Computed values

Formula  Case  Functional  Remark  Result
(110)-oriented tungsten with 4.7 × 10¹⁴ fluorine atoms/cm² added to its bare surface  recoil ejection of F from the surface, single recoil event of 5.452 eV, F knocked outward at 0° to the surface normal, starting 0.12 Å below the highest atom, 3 F-W bonds to the substrate, 0.85 nm² supercell at 0 K  r²SCAN molecular dynamics  -  potential energy gain after 7.45 fs 0.92 eV; potential energy gain after 16 fs 2.27 eV; potential energy gain after 24.5 fs 3.18 eV; potential energy gain after 36.88 fs 3.90 eV; potential energy gain after 51.63 fs 4.23 eV; potential energy gain after 64.92 fs 4.35 eV
free monolayer of h-BN  one impact of a neutral 25 eV Ar atom, incident along the normal, on a line that passes 0.08 Å from N at the top and 1.38 Å from B at the top, slab at 0 K, depths below the host's highest atom, negative above it  r²SCAN molecular dynamics  one trajectory, not a mean  potential energy gain after 103 fs 9.78 eV; potential energy gain after 144 fs 10.56 eV; potential energy gain after 351.3 fs 5.52 eV
bare bixbyite Y2O3(111)  recoil ejection of O from the surface, single recoil event of 11.09 eV, O knocked outward at 0° to the surface normal, starting 1.36 Å below the highest atom, 4 O-Y bonds to the substrate, 1.94 nm² supercell at 0 K  r²SCAN molecular dynamics  -  potential energy gain after 4.7 fs 0.47 eV; potential energy gain after 9.56 fs 1.63 eV; potential energy gain after 13.92 fs 3.08 eV; potential energy gain after 19.81 fs 4.97 eV; potential energy gain after 26.75 fs 6.42 eV; potential energy gain after 33.46 fs 7.28 eV
reconstructed amorphous SiO$_{2}$ with OH  recoil ejection of Si from the surface, kick along the outward normal to the Si atom and not to its ligands, which has 4 Si-O bonds to the surface or its ligands and lies 2.57 Å below the highest atom, 1.45 nm² cell at 0 K, one trajectory after a recoil of 29.8 eV  r²SCAN molecular dynamics  a learned potential made the glass  potential energy gain after 5.92 fs 6.05 eV; potential energy gain after 12.6 fs 9.16 eV; potential energy gain after 19.4 fs 14.49 eV; potential energy gain after 27.54 fs 18.11 eV; potential energy gain after 35.98 fs 19.78 eV; potential energy gain after 45.77 fs 20.94 eV
clean (111)-oriented copper surface  one impact of a neutral 25 eV Kr atom, normal incidence, impact parameters 0.71 and 1.90 Å to two top-layer Cu atoms, slab at 0 K, depth measured from the topmost host atom, positive inward  r²SCAN molecular dynamics  one trajectory, not a mean  potential energy gain after 1.3 fs -0.04 eV; potential energy gain after 9.8 fs -0.04 eV; potential energy gain after 18.4 fs 0.13 eV; potential energy gain after 27.1 fs 1.20 eV; potential energy gain after 36.3 fs 7.73 eV; potential energy gain after 40.8 fs 11.10 eV
initially bare Ge(100), with buckled dimers (p(2×2)), then modified (added HCl: 1.6 per nm²)  recoil ejection of H from the surface, kick along the outward normal to the H atom, which has 1 H-Ge bond to the surface and lies 0.51 Å below the highest atom, 1.28 nm² cell at 0 K, one trajectory after a recoil of 3.286 eV  r²SCAN molecular dynamics  -  potential energy gain after 2.28 fs 1.04 eV; potential energy gain after 5.34 fs 2.32 eV; potential energy gain after 10 fs 2.82 eV; potential energy gain after 16.69 fs 3.02 eV
2×1-reconstructed Si$_{0.5}$Ge$_{0.5}$(100) with one H on each dimer atom, modified by H-to-Cl replacement at 4.9 per nm²  recoil ejection of GeCl from the surface, 7.038 eV recoil along the outward surface normal applied to GeCl as a unit, 2 Ge-Ge and 1 Ge-Si surface bonds, Ge 2.06 Å beneath the topmost atom, 1.22 nm² supercell, T = 0 K, single MD trajectory  r²SCAN molecular dynamics  -  potential energy gain after 176.79 fs 5.57 eV; potential energy gain after 227.39 fs 5.54 eV
AlN(0001), with NH2 on three in four of the top Al atoms and NH3 on the rest  recoil ejection of Al(NH2) from the surface, kick along the outward normal to the group Al(NH2) as a whole, which has 3 Al-N bonds to the surface and whose Al lies 2.42 Å below the highest atom, 1.00 nm² cell at 0 K, one trajectory after a recoil of 13.92 eV  r²SCAN molecular dynamics  may be off, as the trajectory didn't conserve energy well  potential energy gain after 104.88 fs 11.54 eV; potential energy gain after 158.88 fs 11.00 eV; potential energy gain after 205.38 fs 11.19 eV; potential energy gain after 238.38 fs 11.16 eV; potential energy gain after 278.69 fs 10.52 eV; potential energy gain after 327.78 fs 11.48 eV
fluorinated monoclinic HfO2(-111), with 18.3 F per nm², then modified (O replaced by 2 F: 2.3 per nm²)  recoil ejection of HfF4 from the surface, kick along the outward normal to the group HfF4 as a whole with ligands that it shared with its neighbours, which has 3 Hf-F and 2 F-Hf bonds to the surface and whose Hf lies 1.52 Å below the highest atom, 1.31 nm² cell at 0 K, one trajectory after a recoil of 10.42 eV  r²SCAN molecular dynamics  may be off, as the trajectory didn't conserve energy well  potential energy gain after 20.04 fs 1.51 eV; potential energy gain after 41.04 fs 3.18 eV; potential energy gain after 65.04 fs 4.46 eV; potential energy gain after 98.04 fs 6.27 eV; potential energy gain after 142.74 fs 5.83 eV; potential energy gain after 211.75 fs 6.18 eV
Si(111), with one CH3 on each top Si atom  one impact of a neutral 25 eV Ar atom, incident along the normal, on a line that passes 1.03 Å from H 2.3 Å above the top and 1.30 Å from H 2.3 Å above the top, slab at 0 K, depths below the host's highest atom, negative above it  r²SCAN molecular dynamics  one trajectory, not a mean  potential energy gain after 41 fs 5.28 eV; potential energy gain after 49.2 fs 10.90 eV; potential energy gain after 84.9 fs 14.01 eV; potential energy gain after 110.8 fs 16.62 eV; potential energy gain after 135.3 fs 13.96 eV; potential energy gain after 294.5 fs 13.22 eV
(111)-oriented aluminum with 3.6 × 10¹⁴ fluorine atoms/cm² added to its bare surface  recoil ejection of AlF from the surface, 5.645 eV recoil along the outward surface normal applied to AlF as a unit, 3 Al-Al and 2 Al-F surface bonds, Al 1.57 Å beneath the topmost atom, 0.83 nm² supercell, T = 0 K, single MD trajectory  r²SCAN molecular dynamics  -  potential energy gain after 223.54 fs 4.27 eV
Cl-covered GaN(0001), θ = 0.75 per top Ga atom  one impact of a neutral 50 eV Ar atom, polar angle 0°, incoming line 1.65 Å from Cl (1.8 Å above top) and 1.91 Å from Cl (1.8 Å above top), 0 K substrate, depths below the host's highest atom, negative above it  r²SCAN molecular dynamics  the total energy wasn't well conserved; one trajectory, not a mean  potential energy gain after 0.8 fs -0.02 eV; potential energy gain after 5 fs 0.08 eV; potential energy gain after 9.2 fs 0.91 eV; potential energy gain after 13.5 fs 4.27 eV; potential energy gain after 18 fs 10.58 eV; potential energy gain after 22.9 fs 12.57 eV
(0001)-oriented ruthenium with 5.3 × 10¹⁴ oxygen atoms/cm² added to its bare surface  recoil ejection of O from the surface, T = 0 K, cell area A = 0.76 nm², E$_{recoil}$ = 5.67 eV, outward and ⊥ surface, outermost O bound to 3 substrate Ru atoms, single trajectory  r²SCAN molecular dynamics  -  potential energy gain after 6.82 fs 1.55 eV; potential energy gain after 15.82 fs 3.72 eV; potential energy gain after 29.09 fs 4.61 eV; potential energy gain after 43.62 fs 4.98 eV; potential energy gain after 64.62 fs 5.24 eV
OH-terminated α-Al$_{2}$O$_{3}$(0001) with 15.3 bridging OH per nm²  one impact of a neutral 25 eV Ar atom, incidence along the normal, b = 1.63 Å to H at height 0.8 Å above the top and b = 1.67 Å to H at height 0.8 Å above the top, aimed 0.1 Å from the highest Al atom, slab at 0 K, depths referenced to the host's highest atom, positive below, negative above  r²SCAN molecular dynamics  the total energy wasn't well conserved; one trajectory, not a mean  potential energy gain after 181.5 fs 6.88 eV
clean MgO(100) surface  one impact of a neutral 50 eV Ar atom, incident along the normal, aimed at a point 0.1 Å from the highest Mg atom, on a line that passes 0.10 Å from Mg at the top and 0.09 Å from O 2.1 Å below the top, slab at 0 K, depths below the host's highest atom, negative above it  r²SCAN molecular dynamics  one trajectory, not a mean  potential energy gain after 0.8 fs -0.03 eV; potential energy gain after 5 fs -0.05 eV; potential energy gain after 9.2 fs 0.00 eV; potential energy gain after 13.4 fs 0.91 eV; potential energy gain after 17.7 fs 10.84 eV; potential energy gain after 20.8 fs 21.69 eV
ML WSe$_{2}$  one impact of a neutral 50 eV Ar atom, 0° incidence (along the surface normal), flight line 1.12 Å from Se at the top and 1.16 Å from W 1.7 Å beneath the top, slab temperature 0 K, depth = distance below the highest host atom, negative if above  r²SCAN molecular dynamics  one trajectory, not a mean  potential energy gain after 344.2 fs 29.87 eV; potential energy gain after 512.2 fs 28.34 eV
rearranged amorphous Si$_{3}$N$_{4}$ with F and NH  one impact of a neutral 15 eV Ar atom, at normal incidence onto a 0 K slab, aimed 0.1 Å from the highest Si, flight line 0.69 Å from F (0.6 Å above the top) and 0.10 Å from Si (0.8 Å below the top), depth below the top host atom, heights above it negative  r²SCAN molecular dynamics  one trajectory, not a mean; a learned potential made the glass  potential energy gain after 58.3 fs 8.28 eV; potential energy gain after 88.3 fs 9.89 eV; potential energy gain after 110.8 fs 8.77 eV; potential energy gain after 131.8 fs 7.54 eV; potential energy gain after 173.8 fs 7.16 eV; potential energy gain after 194.8 fs 6.04 eV
clean TiN(100) surface  one impact of a neutral 35 eV Ar atom, incidence 0° from the normal, target 0.1 Å from the outermost atom, N, straight path 0.10 Å from N at the top and 0.10 Å from Ti located 2.2 Å below the top, T$_{slab}$ = 0 K, depth counted down from the host's highest atom, negative above  r²SCAN molecular dynamics  one trajectory, not a mean  potential energy gain after 1 fs -0.03 eV; potential energy gain after 6 fs 0.10 eV; potential energy gain after 11 fs 1.25 eV; potential energy gain after 16.3 fs 6.81 eV; potential energy gain after 22.6 fs 14.29 eV; potential energy gain after 25.4 fs 17.77 eV